formula & space group & case & method & ionization potential [eV] \\
\hline
SrHgO$_2$(11-20) surface & R-3m & 11.5 Å thick film & DFT (r2SCAN) & 4.58 \\
CmCl$_3$(0001) surface & P6$_3$/m & 6.2 Å thick film & hybrid DFT (HSE06) & 7.57 \\
GaSeF & Pnnm & sheet, 1 layer & r²SCAN+D3(BJ) & 7.89 \\
RbAuTe(11-20) surface & P6$_3$/mmc & 7.0 Å thick film & hybrid DFT (HSE06) & 4.74 \\